DFT results

rhombohedral Pt₃Ag₅ (R3̄m, #166), neutral Hᵢ defect, Pt-rich limit, 32-atom supercell | vdW-DF2 (remark: doubtful: it includes the strain energy of another functional's geometry) | formation energy 0.82 eV
(001) monoclinic Ti₈C₂N surface (C2/m, #12), 4.5 Å thick film | PBEsol+DMFT | largest persistent d-electron local moment in the paramagnet 0.278 Bohr magnetons | largest unscreened (instantaneous) d-shell local moment 1.613 Bohr magnetons | quasiparticle mass renormalization 1.254
GaAl5N6 (Amm2), neutral N vacancy (site 2 of 6), 48-atom cell | r²SCAN | average displacement of first-nearest-neighbor atoms away from the defect site -0.012 angstrom | maximum host-atom displacement 0.173 angstrom
(001) tetragonal ScSnTe surface (P4/nmm, #129), 8.8 Å thick film | MGGAC | work function φ 5.67 eV
monoclinic Ba₃Rh₇B₂ (C2/m, #12), neutral V_B defect, 36-atom supercell, elemental reference states | rev-vdW-DF2 (remark: doubtful: it includes the strain energy of another functional's geometry) | formation energy 2.49 eV
trigonal WMoPtAl₉ (P312, #149), Sn_Al defect (site 4 of 4), 1-in-27 replacement | PET-OMat-S (machine-learned potential) | substitutional energy 1.23 eV
cubic Rh₇Sn (Fm3̄m, #225), Pb_Sn defect, 1-in-4 replacement | MS-PBEl (remark: doubtful: it includes the strain energy of another functional's geometry) | substitutional energy 1.67 eV
(010) monoclinic RbCo₃O₆ surface (C2/m, #12), 16.8 Å thick film | WC | density of states N(E) averaged over approximately E_F ± 0.2 eV 0.580 states/eV per atom | DOS spin polarization near E_F -72.45 % | largest atomic spin magnetic moment 1.866 Bohr magnetons
monoclinic CsAuTe₂Se (C2/c, #15), Pd_Au defect, 1-in-6 replacement | r²SCAN | calculated largest spacing between adjacent energy levels near the Fermi level 0.225 eV | calculated HOMO-LUMO energy gap ΔE_HL 0.000 eV
orthorhombic Sc₂Pt₅Ge (Pbam, #55) | r2SCAN+D3(BJ)-ATM (remark: doubtful: it includes the strain energy of another functional's geometry) | ΔE_f -1.02 eV/atom
(101̄1) trigonal Hf₂Zr₃N₄ surface (P3̄m1, #164), 8.2 Å thick film | MACE-MPA-0 (machine-learned potential) | surface energy 2.06 J/m^2
(100) tetragonal TiCoGe₂ surface (P4/nmm, #129), 7.4 Å thick film | r²SCAN | surface energy 1.75 J/m^2
(010) monoclinic CsSnF₂Br surface (Cm, #8), 10.7 Å thick film | HSE12s (remark: doubtful: it includes the strain energy of another functional's geometry) | surface energy 0.07 J/m^2
rhombohedral Zn₃Al₃Ga₂ (R3̄m, #166) | BEEF-vdW (remark: doubtful: the cell and its end members may not have kept one structure) | mixing energy relative to Zn₃Ga₅ and Zn₃Al₅ in the R3̄m structure 14.68 meV per atom
Ta2NbMo8 (C2/m), (100) surface, 7.8 Å film | HSE12s | work function φ 4.10 eV
orthorhombic TaW₃S₈ (Imm2, #44) | DFT-LDA | density of states N(E) averaged over approximately E_F ± 0.4 eV 0.246 states/eV per atom
triclinic CaLa₂RhS₄O₂ (P1̄, #2) | r²SCAN | ΔE_f -2.15 eV/atom
hexagonal Y₆NiSn₂ (P6̄2m, #189), Pb_Sn defect, 1-in-6 replacement | DFT-LDA | density of states N(E) averaged over approximately E_F ± 0.4 eV 1.361 states/eV per atom
cubic AuInSn (F4̄3m, #216) | rMGGAC | calculated bandgap 0.00 eV
hexagonal Ca₅Mg (P6̄2m, #189), neutral V_Ca defect (next to 9 Ca and 3 Mg), Mg-rich limit, 36-atom supercell | r²SCAN | formation energy 0.96 eV
(100) tetragonal BaSrW₂O₈ surface (I4̄m2, #119), 11.8 Å thick film | r2SCAN+rVV10 | ionization potential 7.53 eV
tetragonal Pb₂SSe (I4₁/amd, #141) | HSE | cell length a 6.075 angstrom | lattice parameter c 12.14 angstrom | mass per unit volume 7.790 g/cm^3 | average nearest-neighbor distance ⟨d_NN⟩ 2.980 angstrom | minimum nearest-neighbour distance 2.960 angstrom
Y4Co4Ga (C2/m), (010) surface, 8.0 Å film | r²SCAN | work function φ 3.20 eV
Zr3Ni2Si4 (C2/m), (010) surface, 7.8 Å film | HSE | density of states N(E) averaged over approximately E_F ± 0.2 eV 0.295 states/eV per atom